{"formula": "Ge(SeO3)2", "sg": "Pa-3, #205", "xc": "the Bethe-Salpeter equation (on r2SCAN's bands)", "BSE binding energy of the lowest singlet exciton [eV]": 0.867, "E(first non-dark singlet) − E(S_1) [meV]": 0.000, "singlet–triplet exchange splitting of the lowest exciton [meV]": 878.6}
{"formula": "Rb2CaSnF6", "sg": "Fm-3m, #225", "xc": "the Bethe-Salpeter equation (on r2SCAN's bands)", "BSE binding energy of the lowest singlet exciton [eV]": 1.500, "energy of the first bright exciton relative to the lowest singlet exciton [meV]": 0.000, "total oscillator strength of the lowest bright exciton [per nm³]": 7.49, "first bright exciton's oscillator strength in its most strongly absorbed polarisation [per nm³]": 7.5, "singlet–triplet exchange splitting of the lowest exciton [meV]": 1363.6}
{"formula": "LiAs2O3I", "sg": "P321, #150", "case": "gap: HSE06", "xc": "the Bethe-Salpeter equation (on r2SCAN's bands)", "BSE binding energy of the lowest singlet exciton [eV]": 0.372, "energy of the first bright exciton relative to the lowest singlet exciton [meV]": 0.000, "E(first non-dark singlet) − E(S_1) [meV]": 0.000, "total oscillator strength of the lowest bright exciton [per nm³]": 7.31, "first bright exciton's oscillator strength in its most strongly absorbed polarisation [per nm³]": 11.0, "singlet–triplet exchange splitting of the lowest exciton [meV]": 206.1}
{"formula": "BeP2O4F4", "sg": "C2, #5", "case": "gap: G0W0", "xc": "the Bethe-Salpeter equation (on r2SCAN's bands)", "BSE binding energy of the lowest singlet exciton [eV]": 2.046, "energy of the first bright exciton relative to the lowest singlet exciton [meV]": 0.000, "E(first non-dark singlet) − E(S_1) [meV]": 0.000, "total oscillator strength of the lowest bright exciton [per nm³]": 0.15, "first bright exciton's oscillator strength in its most strongly absorbed polarisation [per nm³]": 0.5, "singlet–triplet exchange splitting of the lowest exciton [meV]": 411.2}
{"formula": "LuHO", "sg": "F-43m", "xc": "the Bethe-Salpeter equation (on r2SCAN's bands)", "BSE binding energy of the lowest singlet exciton [eV]": 0.686, "E(first non-dark singlet) − E(S_1) [meV]": 0.000}
{"formula": "VSbO4", "sg": "P2_1/m, #11", "xc": "the Bethe-Salpeter equation (on r2SCAN's bands)", "BSE binding energy of the lowest singlet exciton [eV]": 0.645, "energy of the first bright exciton relative to the lowest singlet exciton [meV]": 0.000, "total oscillator strength of the lowest bright exciton [per nm³]": 0.62, "first bright exciton's oscillator strength in its most strongly absorbed polarisation [per nm³]": 1.9, "singlet–triplet exchange splitting of the lowest exciton [meV]": 139.0}
{"formula": "RbSb(BF4)F3", "sg": "P2_13, #198", "case": "gap: G0W0", "xc": "the Bethe-Salpeter equation (on r2SCAN's bands)", "BSE binding energy of the lowest singlet exciton [eV]": 2.576, "energy of the first bright exciton relative to the lowest singlet exciton [meV]": 0.000, "E(first non-dark singlet) − E(S_1) [meV]": 0.000, "total oscillator strength of the lowest bright exciton [per nm³]": 3.92, "first bright exciton's oscillator strength in its most strongly absorbed polarisation [per nm³]": 3.9, "singlet–triplet exchange splitting of the lowest exciton [meV]": 1868.5}
{"formula": "Ba2SrWO6", "sg": "Fm-3m, #225", "xc": "the Bethe-Salpeter equation (on r2SCAN's bands)", "BSE binding energy of the lowest singlet exciton [eV]": 1.033, "energy of the first bright exciton relative to the lowest singlet exciton [meV]": 498, "total oscillator strength of the lowest bright exciton [per nm³]": 1.33, "singlet–triplet exchange splitting of the lowest exciton [meV]": 295.1}
{"formula": "Rb3PO2S2", "sg": "Pnma", "case": "gap: G0W0", "xc": "the Bethe-Salpeter equation (on r2SCAN's bands)", "BSE binding energy of the lowest singlet exciton [eV]": 1.242, "energy of the first bright exciton relative to the lowest singlet exciton [meV]": 4, "E(first non-dark singlet) − E(S_1) [meV]": 4, "total oscillator strength of the lowest bright exciton [per nm³]": 0.23, "first bright exciton's oscillator strength in its most strongly absorbed polarisation [per nm³]": 0.7, "singlet–triplet exchange splitting of the lowest exciton [meV]": 512.4}
{"formula": "AlOBr", "sg": "Pmmn, #59", "case": "gap: HSE06", "xc": "the Bethe-Salpeter equation (on r2SCAN's bands)", "BSE binding energy of the lowest singlet exciton [eV]": 0.904, "energy of the first bright exciton relative to the lowest singlet exciton [meV]": 469, "total oscillator strength of the lowest bright exciton [per nm³]": 2.69, "first bright exciton's oscillator strength in its most strongly absorbed polarisation [per nm³]": 8.1, "singlet–triplet exchange splitting of the lowest exciton [meV]": 156.7}
{"formula": "ScSn2TaO6", "sg": "R3, #146", "xc": "the Bethe-Salpeter equation (on r2SCAN's bands)", "BSE binding energy of the lowest singlet exciton [eV]": 0.307, "energy of the first bright exciton relative to the lowest singlet exciton [meV]": 0.000, "E(first non-dark singlet) − E(S_1) [meV]": 0.000, "total oscillator strength of the lowest bright exciton [per nm³]": 1.33, "first bright exciton's oscillator strength in its most strongly absorbed polarisation [per nm³]": 2.0}
{"formula": "K2LiAuS2", "sg": "Cccm, #66", "case": "gap: G0W0", "xc": "the Bethe-Salpeter equation (on r2SCAN's bands)", "BSE binding energy of the lowest singlet exciton [eV]": 0.942, "energy of the first bright exciton relative to the lowest singlet exciton [meV]": 469, "E(first non-dark singlet) − E(S_1) [meV]": 149, "total oscillator strength of the lowest bright exciton [per nm³]": 2.03, "first bright exciton's oscillator strength in its most strongly absorbed polarisation [per nm³]": 6.1, "singlet–triplet exchange splitting of the lowest exciton [meV]": 152.4}
{"formula": "zircon-type ScAsO4", "sg": "I4_1/amd, #141", "case": "gap: G0W0", "xc": "the Bethe-Salpeter equation (on r2SCAN's bands)", "BSE binding energy of the lowest singlet exciton [eV]": 0.646, "energy of the first bright exciton relative to the lowest singlet exciton [meV]": 459, "E(first non-dark singlet) − E(S_1) [meV]": 336}
{"formula": "MgTaO2N", "sg": "Cc, #9", "xc": "the Bethe-Salpeter equation (on r2SCAN's bands)", "BSE binding energy of the lowest singlet exciton [eV]": 0.671, "energy of the first bright exciton relative to the lowest singlet exciton [meV]": 399, "singlet–triplet exchange splitting of the lowest exciton [meV]": 42.1}
{"formula": "KH2PO4", "sg": "Fdd2, #43", "case": "gap: G0W0", "xc": "the Bethe-Salpeter equation (on r2SCAN's bands)", "BSE binding energy of the lowest singlet exciton [eV]": 1.307, "energy of the first bright exciton relative to the lowest singlet exciton [meV]": 291, "E(first non-dark singlet) − E(S_1) [meV]": 0.000, "total oscillator strength of the lowest bright exciton [per nm³]": 0.12, "first bright exciton's oscillator strength in its most strongly absorbed polarisation [per nm³]": 0.4, "singlet–triplet exchange splitting of the lowest exciton [meV]": 241.5}
{"formula": "K2TiO3", "sg": "Cmc2_1, #36", "case": "gap: G0W0", "xc": "the Bethe-Salpeter equation (on r2SCAN's bands)", "BSE binding energy of the lowest singlet exciton [eV]": 2.307, "E(first non-dark singlet) − E(S_1) [meV]": 0.000, "singlet–triplet exchange splitting of the lowest exciton [meV]": 193.0}